DFT results

Compound	Symmetry	System	lab value	Theory	Theoretical lowest direct band-gap energy E_dir [eV]
Sr2BiI	R-3m	on the lattice of Ca2BiI	-	r2SCAN	1.205
MgZn5CdSe7	Cm	-	-	LDA	1.343
ordered Ba2AgAs0.5P0.5	P2/m	-	-	SCAN	0.909
stannite Cu2ZnGeS4	I-42m	-	band gap 2.25 eV (stannite, 300 K, direct)	r2SCAN	0.775